Calculated properties

DFT (LDA) gives tetragonal MoPt5 (P4/mmm, #123) a density of states within about 0.2 eV of the Fermi level of 1.194 states/eV per atom. r²SCAN+rVV10 gives monoclinic ScCrW4 (Cm, #8) a density of states within about 0.2 eV of the Fermi level of 0.678 states/eV per atom. LDA (VWN) predicts that cubic CrMn2Pd (Fm-3m, #225) (in the CrMn2Ni lattice) (remark: doubtful) has a density of states within about 0.2 eV of the Fermi level of 1.228 states/eV per atom, a mean Fermi velocity of 2.284 10⁵ m/s, a spin polarisation near the Fermi level of -23.43 % and a largest spin moment on one atom of 2.823 μB. rMS-RPBEl gives cubic AgPd4Sn (F-43m, #216) a density of states within about 0.2 eV of the Fermi level of 0.573 states/eV per atom. r²SCAN+rVV10 gives rhombohedral RuPdGe2Si2 (R-3m, #166) (in the RuNiGe2Si2 lattice) a density of states within about 0.2 eV of the Fermi level of 0.339 states/eV per atom. MGGAC gives monoclinic Pd4PtSe (C2/m, #12) a density of states within about 0.2 eV of the Fermi level of 0.680 states/eV per atom. PBEsol+SOC predicts that tetragonal GdScSi (I4/mmm, #139) has a density of states within about 0.2 eV of the Fermi level of 0.863 states/eV per atom, a largest spin moment on one atom of 6.947 μB and a largest orbital moment on one atom, in size of 0.027 μB. AM05 predicts that trigonal Mg6Ag2Ga (P-3m1, #164) has a density of states within about 0.2 eV of the Fermi level of 0.289 states/eV per atom.